orthorhombic Cl1 I1 O2 Tl2 (space group Pmm2), +3.6% biaxial strain in the (001) plane, other dimensions held / rVV10 (remark: without LO-TO splitting) / highest phonon wavenumber at q = 0 (without LO–TO splitting) 445 cm⁻¹
rhombohedral F6 Hg1 Si1 (space group R-3) / PBEsol (remark: without LO-TO splitting) / highest phonon wavenumber at q = 0 (without LO–TO splitting) 673 cm⁻¹
monoclinic Cd6 Se1 Te5 (space group Cm), +2.25% biaxial strain in the (010) plane / bond-order (force field) (remark: without LO-TO splitting) / highest phonon wavenumber at q = 0 (without LO–TO splitting) 195 cm⁻¹
monoclinic Ba2 In2 O5 (space group C2/m) / PBEsol (remark: without LO-TO splitting) / highest phonon wavenumber at q = 0 (without LO–TO splitting) 567 cm⁻¹
Au2SiS3 (space group Cmc21) / PBEsol (remark: without LO-TO splitting) / highest phonon wavenumber at q = 0 (without LO–TO splitting) 535 cm⁻¹
rhombohedral Co3 Cu1 Ta2 (space group R-3m), +6.75% shear strain between [0001] and [1-100] / r²SCAN (remark: without LO-TO splitting) / highest phonon wavenumber at q = 0 (without LO–TO splitting) 412 cm⁻¹
trigonal Fe1 Ir1 Se6 Sr1 (space group P312) / HSE06 (remark: doubtful; without LO-TO splitting) / highest phonon wavenumber at q = 0 (without LO–TO splitting) 221 cm⁻¹
cubic Po1 Sn1 (space group F-43m) / PET-MAD-S 1.6 (machine-learned potential) (remark: without LO-TO splitting) / highest phonon wavenumber at q = 0 (without LO–TO splitting) 104 cm⁻¹
trigonal Ag1 La1 Mg1 P2 (space group P3m1), on the lattice of MgLaAuP2 / r²SCAN (remark: without LO-TO splitting) / highest phonon wavenumber at q = 0 (without LO–TO splitting) 315 cm⁻¹
orthorhombic Al2 La3 (space group Immm) / HSE06 (remark: without LO-TO splitting) / highest phonon wavenumber at q = 0 (without LO–TO splitting) 300 cm⁻¹
Ga4SiGe3O14 (space group R-3m), on the lattice of In4SiGe3O14 / r²SCAN (remark: without LO-TO splitting) / highest phonon wavenumber at q = 0 (without LO–TO splitting) 852 cm⁻¹
tetragonal As1 Mg2 Na2 Sb1 (space group P4mm) / PBEsol (remark: without LO-TO splitting) / highest phonon wavenumber at q = 0 (without LO–TO splitting) 292 cm⁻¹